First-principles data

CePO [Cmce, #64]
functional: r²SCAN+rVV10
calculated E_gap: 0.00 eV

BaInSi [P3m1, #156]
functional: DFT (PBE)
calculated E_gap: 0.00 eV

NaNiCrF₆ [R3, #146]
functional: DFT (PBE)
calculated E_gap: 1.23 eV

Tl₃SnCl₅ [C2/m, #12]
functional: r²SCAN+rVV10
calculated E_gap: 2.54 eV

NaBr₂ [C2/m, #12]
functional: hybrid DFT (HSE06)
calculated E_gap: 2.96 eV

CoF4 [P21/c]
functional: r²SCANh
calculated E_gap: 2.00 eV

CaBiO₂Cl [P2₁/m, #11]
functional: G0W0 with spin-orbit coupling
calculated E_gap: 5.08 eV

CaY₂Se₄ [Fd3̄m, #227]
functional: hybrid DFT (HSE06)
calculated E_gap: 3.05 eV

YZn₃P₃ [P6₃/mmc, #194]
functional: hybrid DFT (HSE06)
calculated E_gap: 0.89 eV

Cs₂NiF₆ (cesium hexafluoronickelate(IV)) [Fm3̄m, #225]
functional: DFT (r2SCAN)
calculated E_gap: 2.51 eV

Ag₂CrReO₆ [R3̄, #148]
functional: r²SCAN+U
calculated E_gap: 0.76 eV

Ca₂H₃Br [P3̄m1, #164]
functional: r²SCANh
calculated E_gap: 2.70 eV

RbZnAuS₂ [Cmme, #67]
functional: hybrid DFT (HSE06)
calculated E_gap: 2.58 eV

Pd₆PtAl [Fm3̄m, #225]
functional: DFT (PBE)
calculated E_gap: 0.00 eV

Ca2CuZn2P3 [P3m1]
functional: hybrid DFT (HSE06)
calculated E_gap: 0.59 eV

CdCrO3(SO4) [P-1]
functional: DFT (r2SCAN)
calculated E_gap: 2.62 eV